Calculated properties

MgO, Na_Mg–V_O center, charge -1, atom: Mg with 5 O at 2.12 Å, 2.1 Å from the defect / HSE06 ΔSCF on r2SCAN geometries (remark: such values missed their lab check, which had only other elements; the frozen core may make Mg's shifts 10 to 20% too large) / change in magnesium 2p binding energy from its perfect-crystal value -0.81 eV
sapphire (Al2O3), Mg_Al–Y_Al center, charge -1, atom: Mg with 6 O at 1.92 to 2.11 Å, part of the defect / PBEsol ΔSCF on r2SCAN geometries (remark: such values missed their lab check, which had only other elements; the frozen core may make Mg's shifts 10 to 20% too large) / ΔE_B(Mg 2p) relative to Mg_Al (q = -1) 0.02 eV
InP, Mg_In–Se_P center, charge 0, atom: Mg with 3 P at 2.49 Å and 1 Se at 2.63 Å, part of the defect / HSE06 ΔSCF on r2SCAN geometries (remark: such values missed their lab check, which had only other elements; one k-point can split like atoms by about 0.3 eV; the frozen core may make Mg's shifts 10 to 20% too large) / ΔE_B(Mg 2p) relative to Mg_In (q = -1) 0.61 eV
GaN, In_Ga–Mg_Ga center, charge -1, atom: Mg with 4 N at 2.02 to 2.04 Å, part of the defect / PBEsol ΔSCF on r2SCAN geometries (remark: such values missed their lab check, which had only other elements; the frozen core may make Mg's shifts 10 to 20% too large) / ΔE_B(Mg 2p) relative to Mg_Ga (q = -1) -0.04 eV